| Compound | Space group | System | Theory | Remark | Electron affinity [eV] | lab value |
|---|---|---|---|---|---|---|
| 2H-VS2 | #194 | isolated sheet, 1L | PBE+D3(BJ) | - | 5.90 | - |
| GaAlP2(010) | #26 | t_film = 6.7 Å | r²SCAN | - | 3.61 | - |
| CdZnO2(11-20) | #160 | t_film = 6.7 Å | PBEsol | - | 4.92 | - |
| tetragonal LaOCl(100) | - | t_film = 10.3 Å | PBE | - | 1.63 | - |
| B3 AlAs(110) | - | t_film = 6.0 Å | HSEsol | - | 4.90 | AlAs (zincblende, F-43m): electron affinity 3.5 eV (298 K) |
| In3Ga2P3As2(010) | #44 | t_film = 8.1 Å | LDA | - | 4.28 | - |
| Sn2SSe3 | #7 | isolated sheet, 1L | rev-vdW-DF2 | doubtful | 5.40 | - |
| zinc-blende CdO(110) | - | t_film = 5.4 Å | PBE | - | 4.71 | - |
| Mg2Cd3SeTe4(010) | #8 | t_film = 6.9 Å | PBE | - | 3.68 | - |
| In2S3 | R-3c | (0001) surface, 11.7 Å film | PBEsol | - | 5.94 | - |
| GeSiO4(110) | #20 | t_film = 15.2 Å | vdW-DF-cx | - | 4.18 | - |
| Li2TaNbO6(11-20) | #148 | t_film = 10.4 Å | PBE | doubtful: the cells may differ in a second way, such as a distortion that only some of them made, so their differences needn't come from the stated change | 3.55 | - |
| rhombohedral Bi2Se3 | - | isolated sheet, 1L | r2SCAN+D3(BJ) | - | 4.96 | - |
| Hf4TeS7 | - | isolated sheet | PBEsol | doubtful | 5.16 | - |
| GaTe | - | sheet | r²SCAN | - | 3.94 | - |
| Ga2AlN3(11-20) | #156 | t_film = 7.9 Å | PBEsol | - | 3.94 | - |